Crystal & Symmetry & Case & observed & Method & Remark & Result \\
\hline
In$_{3}$Al$_{2}$As$_{4}$Sb & P1, no. 1 & Ge substitutional on In (Ge$_\text{In}$) (site 1 of 3), 1/9 substitution & - & LAK & doubtful: it includes the strain energy of another functional's geometry & substitutional energy 1.64 eV \\
copper thiophosphate & Pmn2$_{1}$, no. 31 & neutral vacancy on the Cu sublattice (V$_\text{Cu}$) (site 2 of 2), vs. pure elements, 32 atoms/cell & - & DFT-r2SCAN & - & E$_{f}$ 0.51 eV \\
NbIr3 & - & (111) film, about 9 Å thick, with Co for the outermost Ir & - & DFT-PBEsol & - & DOS within ~0.2 eV of E$_{F}$ 1.130 states/eV per atom; spin polarization near the Fermi level -45.69 %; maximum local spin moment 1.274 μ_B \\
WMoO$_{6}$ (tungsten molybdenum oxide) & Amm2, no. 38 & - & - & HSE06@PBE & - & calculated direct band gap 2.514 eV \\
rutile (titanium dioxide) & - & (001) facet, 7.3-Å-thick slab & TiO2 (rutile, P42/mnm): electron affinity = 3.9 eV (approximate) & DFT (LDA) & - & electron affinity 4.36 eV \\
IrO2 & P42/mnm & neutral O interstitial, 24-atom cell & - & PW91 & - & DOS within ~0.4 eV of E$_{F}$ 0.466 states/eV per atom \\
intermetallic CuNi$_{3}$Zn$_{4}$ & I4/mmm, no. 139 & +1.6% biaxial strain in the (001) plane & - & r2SCAN+rVV10 & - & DOS within ~0.4 eV of E$_{F}$ 0.374 states/eV per atom \\
TaTiSi$_{2}$ (tantalum titanium silicide) & Cmmm, no. 65 & (010) facet, 11.1-Å-thick slab & - & r2SCAN+SOC & doubtful: it includes the strain energy of another functional's geometry & surface energy γ 1.31 J m-2 \\